Computed values

Compound & Symmetry & Method & Bulk modulus [GPa] \\
\hline
Zr$_{5}$Zn & P-62m, #189 & HISS & 97 \\